DFT (PBEsol) predicts that CaZnGe (P-62m) has an elastic constant C33 of 111.8 GPa, an elastic constant C44 of 50.05 GPa, a Poisson's ratio (Hill average) of 0.215, a longitudinal speed of sound in a polycrystal of 4.842 km/s, a transverse speed of sound in a polycrystal of 2.917 km/s and an elastic Debye temperature of 355.0 K.
mTASK gives Mo incorporated on the Ag sublattice in 2H-silver aluminate (1 out of 8) a net spin moment of the cell of 5 μB and a largest spin moment on one atom of 3.619 μB.
r2SCAN meta-GGA predicts that CsTl2H3F6 (C2/m) has an energy of mixing from CsHF2 and TlHF2 in the R-3m structure of -0.427 meV/atom.
HSE06 hybrid DFT predicts that a (0001)-oriented surface of Ca3WN3 (P63/m) (5.0-Å-thick slab) has a density of states within about 0.2 eV of the Fermi level of 0.627 states/eV per atom.
WC gives Ge incorporated on the Nb sublattice in sulvanite Cu3NbTe4 (1 out of 4) (remark: doubtful) a theoretical widest gap near the Fermi level of 0.297 eV.
MVS gives neutral O at an interstitial site in Pd5CuAl6 (P2/m) (supercell of 24 atoms) a density of states within about 0.4 eV of the Fermi level of 0.244 states/eV per atom.
PET-OMAD-S+D3(BJ) (machine-learned potential) predicts that a (100)-oriented surface of Ga2Al3P5 (C2) (17.3-Å-thick slab) has a surface energy of 1.79 J/m2.
r2SCAN meta-GGA gives a (110)-oriented surface of MgHf2Zr (P4mm) (6.6-Å-thick slab) a density of states within about 0.2 eV of the Fermi level of 1.248 states/eV per atom.
optB88-vdW predicts that a neutral Si-on-N antisite (next to 1 Ge) in Sn3GeSi2N8 (R3m) (28-atom cell) (remark: doubtful) has a net spin moment of the cell of 0.248 μB and a largest spin moment on one atom of 0.053 μB.
r2SCAN+SOC gives the (100) surface of Zn3Se2Te (I-4m2) (8.2 Å film) an ionization potential of 5.55 eV.
HSE12 gives Cu6BiO8 (Fm-3m) a density of states within about 0.4 eV of the Fermi level of 0.386 states/eV per atom.
optPBE-vdW gives BaMgPt2In (I-4m2) a density of states within about 0.4 eV of the Fermi level of 0.476 states/eV per atom.